Computed values

We ran r²SCAN on an O atom (bonded to 1 In and 2 Ga at 1.91 to 2.13 Å) in amorphous indium-gallium oxide (1:5 In:Ga) (melt-quench model no. 8, without defects) (remark: such values missed their lab check; a learned potential made the glass) and found that its quadrupole coupling C_Q of ¹⁷O is 6.76 MHz and its field-gradient asymmetry η is 0.25.

We ran HSE06 on r2SCAN geometries on an O atom (bonded to 1 In and 2 Ga; 2.84 Å from the defect) at interstitial H (charge -1; as H on metal; nearest metals Ga at 1.6 Å, Zn at 2.2 Å, Zn at 2.6 Å, Ga at 3.1 Å and Ga at 3.2 Å) in amorphous In-Ga-Zn oxide (In:Ga:Zn = 1:2:1) (remark: such values missed their lab check; a learned potential made the glass; usually not the lowest form at this charge; includes a lasting rearrangement of the glass) and found that its quadrupole coupling C_Q of ¹⁷O is 5.34 MHz.

We ran HSE06 on r2SCAN geometries on an O atom (bonded to 3 In and 1 Ga; 2.78 Å from the defect) at an O vacancy holding two H (charge 0; as two H on metals; the missing O was bonded to 1 In and 2 Ga; nearest metals Ga at 1.9 Å, Ga at 2.0 Å, In at 2.5 Å, In at 3.1 Å and In at 3.3 Å) in amorphous In-Ga oxide (In:Ga = 2:1) (remark: such values missed their lab check; a learned potential made the glass) and found that its quadrupole coupling C_Q of ¹⁷O is 2.75 MHz.

When an O atom (bonded to 1 Ga and 2 Zn; 2.77 Å from the defect) at interstitial H (charge -1; as a hydroxyl; nearest metals Ga at 2.5 Å, Zn at 2.6 Å, Ga at 2.7 Å, Zn at 2.7 Å and Zn at 2.7 Å) in amorphous Ga-Zn oxide (Ga:Zn = 1:2) is calculated with r²SCAN (remark: such values missed their lab check; a learned potential made the glass; metals trap two of the electrons, and in HSE06 such forms are almost never as stable as charge +1), the quadrupole coupling C_Q of ¹⁷O is 4.04 MHz and the field-gradient asymmetry η is 0.39.